LAK on r2SCAN geometries predicts that an O atom (neighbours Ga at 1.86 Å (which has 4 O), Ga at 1.87 Å (4 O), Ga at 1.88 Å (3 O); 3.61 Å from the defect) at an O vacancy holding one H (charge 0; as H on metal; the missing O was bonded to 1 In, 1 Ga and 1 Zn; nearest metals In at 1.9 Å, Zn at 2.1 Å, Ga at 2.3 Å, In at 3.3 Å and In at 3.4 Å) in amorphous indium gallium zinc oxide with an atomic ratio of In:Ga:Zn = 2:3:1 (remark: not checked against measurements; a learned potential made the glass; it may ionize in a larger cell; this form is never the stable one in HSE06) has an A_iso(¹⁷O) of -53.7 MHz, an oxygen-17 principal hyperfine parameter A of smallest magnitude of -45.7 MHz, a ¹⁷O hyperfine principal value (intermediate in magnitude) of -45.8 MHz and an oxygen-17 principal hyperfine parameter A of largest magnitude of -69.6 MHz.
LAK on r2SCAN geometries predicts that an O atom (neighbours Ga at 1.84 Å (which has 3 O), In at 2.05 Å (6 O), In at 2.28 Å (6 O); 3.01 Å from the defect) at an O vacancy (charge +1; the missing O was bonded to 2 In, 1 Ga and 1 Zn; nearest metals Ga at 2.0 Å, Zn at 2.5 Å, In at 2.7 Å, In at 3.1 Å and In at 3.6 Å) in amorphous In-Ga-Zn oxide (In:Ga:Zn = 3:2:1) (remark: not checked against measurements; a learned potential made the glass; it may ionize in a larger cell; this form is never the stable one in HSE06) has an A_iso(¹⁷O) of -61.3 MHz, an oxygen-17 principal hyperfine parameter A of smallest magnitude of -52.9 MHz, a ¹⁷O hyperfine principal value (intermediate in magnitude) of -53.6 MHz and an oxygen-17 principal hyperfine parameter A of largest magnitude of -77.4 MHz.